{"compound": "rhombohedral LaAgZn2", "space_group": "No. 166", "method": "HSE06", "electronic density of states near the Fermi level (within about 0.2 eV) [states/eV per atom]": 0.748, "avg. Fermi velocity v_F [10⁵ m/s]": 5.115}